Simulation summary

YRu3AlSn (P63/mmc) (+1.2% biaxial strain in the (0001) plane) was studied in MACE-MPA-0 (machine-learned potential), where its volume per atom equals 18.4 A^3/atom.

Within DFT-HSE06, ReNb2WSe8 (P-6m2, hexagonal) is found to have a calculated E_gap of 0.00 eV.

C22H15Br2O6P (P1, triclinic) was studied in rVV10, where its wavenumber of the lowest-lying optical phonon at the Brillouin zone centre (negative if imaginary) equals 29.32 cm-1.

Within PET-OMat-S (machine-learned potential), CuSnBi (P-43m, cubic) is found to have a compression modulus of 55 GPa.

Within CHGNet 0.3.0 (machine-learned potential), MgFe2TaO6 (R3, rhombohedral) (remark: not the ground state) is found to have a Hill shear modulus of 42.52 GPa, a Young's modulus (Voigt–Reuss–Hill average) of 114.4 GPa, a single-crystal elastic constant C11 of 203.4 GPa, a single-crystal elastic constant C12 of 116.3 GPa, a single-crystal elastic constant C13 of 80.63 GPa and a single-crystal elastic constant C33 of 162.8 GPa.

BaHfSb2O8 (P-3m1, trigonal) was studied in DFT-HSE06, where its calculated E_g^dir equals 4.304 eV and its median photon energy hν for optical transitions equals 10.14 eV.

AuVS2 (R-3m, rhombohedral) (pressurized to 5 GPa) was studied in DFT-r2SCAN, where its length of lattice vector a equals 3.161 Å, its c-axis lattice parameter equals 22.54 Å, its mass density equals 7.969 g/cm³, its average nearest-neighbor distance equals 2.321 Å, its minimum first-shell distance around V equals 2.321 Å and its first-shell V bond distance (max.) equals 2.321 Å.

Within GAM, Ga2BN3 (Imm2, orthorhombic) (pressurized to 5 GPa) (remark: without LO-TO splitting) is found to have a highest-frequency Γ mode without LO–TO splitting of 884 cm-1.

Ba2SrI6 (P-62m, hexagonal) was studied in DFT-r2SCAN (remark: doubtful), where its hole conductivity effective mass (directional harmonic mean) equals 0.963 m₀.

Within DFT-r2SCAN, MgPd4Ag4 (I4/mmm) (+3% biaxial strain in the (110) plane) is found to have a length of lattice vector a of 8.353 Å, a c-axis lattice parameter of 4.214 Å, a mass density of 9.984 g/cm³, an average nearest-neighbor distance of 2.775 Å, a minimum first-shell distance around Ag of 2.773 Å and a first-shell Ag bond distance (max.) of 2.945 Å.

Ba2Ag2O2Se (Immm, orthorhombic) was studied in DFT-HSE06, where its calculated E_g^dir equals 1.099 eV.

Within OFR2, V4AuAlGe2 (P-6m2, hexagonal) is found to have a DOS within ~0.2 eV of E_F of 1.010 states/eV per atom.